When K2PrCl5 (Pnma) (at 300 K) is calculated with r²SCAN+rVV10, the phonon thermal conductivity (κph) is 0.80 W m-1 K-1, the isotopically pure lattice thermal conductivity is 0.81 W m-1 K-1, the lattice thermal conductivity at a grain size of 100 nm is 0.71 W m-1 K-1, the lattice thermal diffusivity (D_lat) is 0.55 mm²/s, the volumetric heat capacity at constant volume is 1.46 MJ/(m³ K) and the heat-capacity-weighted mean anharmonic linewidth relative to frequency (%) is 4.3.
When the hafnium zirconium sulfide HfZr₃S₈ (R3̄m) (300 K) is calculated with r²SCAN+rVV10, the κL,a is 10 W m-1 K-1, the LTC along the b-axis is 10 W m-1 K-1 and the lattice part of the thermal conductivity along c is 1.7 W m-1 K-1.
When Eu₂GeOsO₈ (C2) (600 K) is calculated with r²SCAN, the κL,a is 2.2 W m-1 K-1, the LTC along the b-axis is 1.7 W m-1 K-1 and the lattice part of the thermal conductivity along c is 2.3 W m-1 K-1.
When the magnesium mercury selenide MgHgSe₂ (Pmn2₁) (300 K) is calculated with r²SCAN+rVV10, the phonon thermal conductivity (κph) is 1.1 W m-1 K-1, the isotopically pure lattice thermal conductivity is 1.2 W m-1 K-1, the lattice thermal conductivity at a grain size of 100 nm is 0.95 W m-1 K-1, the lattice thermal diffusivity (D_lat) is 0.80 mm²/s, the volumetric heat capacity at constant volume is 1.43 MJ/(m³ K) and the heat-capacity-weighted mean anharmonic linewidth relative to frequency (%) is 5.9.
When 2H delafossite cuprous aluminate (300 K) is calculated with r²SCAN, the κL,a is 56 W m-1 K-1, the LTC along the b-axis is 56 W m-1 K-1 and the lattice part of the thermal conductivity along c is 81 W m-1 K-1. Experimentally, CuAlO2 (delafossite, R-3m) has a thermal conductivity of 3.5 W/(m K) (298 K, bulk material).
When the silver gallium tin sulfide AgGaSnS₄ (I4̄) (300 K) is calculated with r²SCAN+rVV10, the κL,a is 2.6 W m-1 K-1, the LTC along the b-axis is 2.6 W m-1 K-1 and the lattice part of the thermal conductivity along c is 2.6 W m-1 K-1.
When the rubidium iron sulfide RbFe₂S₃ (Cmcm) (600 K) is calculated with r²SCAN, the κL,a is 0.33 W m-1 K-1, the LTC along the b-axis is 0.23 W m-1 K-1 and the lattice part of the thermal conductivity along c is 1.7 W m-1 K-1.
When hexagonal WC (P-6m2) (at 600 K) is calculated with r²SCAN (remark: metallic, and in good metals electrons carry most of the heat; by r2SCAN, their part is 57 W/(m K) at 300 K; the lattice part leaves out scattering by electrons, so may be too high), the phonon thermal conductivity (κph) is 220 W m-1 K-1, the isotopically pure lattice thermal conductivity is 370 W m-1 K-1, the lattice thermal conductivity at a grain size of 100 nm is 68 W m-1 K-1, the lattice thermal diffusivity (D_lat) is 61 mm²/s, the volumetric heat capacity at constant volume is 3.58 MJ/(m³ K) and the heat-capacity-weighted mean anharmonic linewidth relative to frequency (%) is 0.14.
When Al₂GeO₄ (Ama2) (600 K) is calculated with r²SCAN, the κL,a is 4.8 W m-1 K-1, the LTC along the b-axis is 4.4 W m-1 K-1 and the lattice part of the thermal conductivity along c is 6.6 W m-1 K-1.
We ran r²SCAN+U on the strontium vanadium molybdenum oxide SrVMoO₆ (P1) (600 K) and found that its κL,a is 2.3 W m-1 K-1, its LTC along the b-axis is 2.2 W m-1 K-1 and its lattice part of the thermal conductivity along c is 1.1 W m-1 K-1.
When ZnIn2Te2S2 (P1) (at 600 K) is calculated with r²SCAN+rVV10, the κL,a is 2.0 W m-1 K-1, the LTC along the b-axis is 2.5 W m-1 K-1 and the lattice part of the thermal conductivity along c is 2.9 W m-1 K-1.
We ran r²SCAN on Pb₂YSbO₆ (C2/c) (300 K) and found that its phonon thermal conductivity (κph) is 1.4 W m-1 K-1, its isotopically pure lattice thermal conductivity is 1.4 W m-1 K-1, its lattice thermal conductivity at a grain size of 100 nm is 1.2 W m-1 K-1, its lattice thermal diffusivity (D_lat) is 0.59 mm²/s, its volumetric heat capacity at constant volume is 2.37 MJ/(m³ K) and its heat-capacity-weighted mean anharmonic linewidth relative to frequency (%) is 5.2.